At the DFT (PBE) level, Laves phase RbBi2 (+2% (001) biaxial strain) (remark: doubtful: the k-mesh, or the interpolation on it, may be too coarse) shows a density of states N(E) averaged over approximately E_F ± 0.2 eV of 0.662 states/eV per atom.

According to r2SCAN+D3(BJ), orthorhombic In3PSb2 (Imm2, orthorhombic) has a Hill shear modulus of 25.94 GPa, a Hill Young's modulus E_H of 66.74 GPa, a Poisson's ratio ν_H in the Hill approximation of 0.286, a Vickers hardness (empirical model) of 3.917 GPa and a v_L (polycrystal) of 3.977 km/s.

At the DFT (PBEsol) level, GaAlS3 (Pmn21) shows an average electron effective mass of 0.32 m_0.

At the DFT (PBE) level, orthorhombic PdPBr (P2_12_12_1, orthorhombic) shows a cell parameter a of 5.774 Å, a length of lattice vector b of 6.728 Å, a c-axis length of 6.749 Å, a theoretical density of 5.505 g/cm3, an average nearest-neighbor distance of 2.330 Å and a smallest first-neighbour distance of palladium of 2.320 Å.

According to DFT (PBEsol), Ga3AlP3As (R3m) (+3% biaxial strain in the (0001) plane, other dimensions held) has a ΔE vs. the undeformed cell of 21.39 meV atom⁻¹ and a direction-averaged in-plane stress σ_ip (positive for tension) of 5.259 GPa.

At the DFT (PBE) level, rhombohedral Zn2Ga3AlO8 (R-3m, rhombohedral) (+1.5% (0001) biaxial strain) shows a calculated band-gap energy of 2.71 eV.

According to DFT (PBEsol), RbCuMgF4 (P4/mmm) has a formation energy of -2.37 eV/atom.

At the DFT (PBEsol) level, monoclinic InLiSe (C2/m, monoclinic) shows a theoretical density of 4.286 g/cm3, an average nearest-neighbor distance of 2.536 Å, a cell parameter a of 6.510 Å, a length of lattice vector b of 8.735 Å, a c-axis length of 10.98 Å and a lattice angle β of the conventional cell of 94.84 °.